First-principles data

## hydroxylated α-cristobalite SiO₂(101) (single silanols, 4.9 OH/nm²), band of the O-H stretch of OH bonded to Si (one mode per cell) at the reacting site before the step O-MoOCl3* + H → O-MoOCl2* + HCl (earlier: MoOCl4 binds at O-H and loses Cl as HCl), A_cell = 1.6 nm²
rev-vdW-DF2 results
remark: such values missed their lab check in r2SCAN+rVV10
harmonic wavenumber: 3677 cm-1